Calculated properties

Compound; Space group; System; Method; Remark; Result
cubic Sr₃NiO₄; No. 221; -; PBEsol; "not the ground state; without LO-TO splitting"; ω_max(Γ) 343 cm^-1
orthorhombic AlB₄P₅; No. 44; -; r2SCAN; doubtful; hole effective mass mh* harmonically averaged over directions 0.362 m₀
rhombohedral Mn₂CrSnS₆; No. 146; -; SevenNet-0 (machine-learned potential); without LO-TO splitting; ω_max(Γ) 291 cm^-1
tetragonal CoNi₃Ge₂; No. 99; (001)-plane biaxial strain: +2.4%, cell clamped out of plane; LDA; -; density of states within about 0.2 eV of the Fermi energy 0.747 states/eV per atom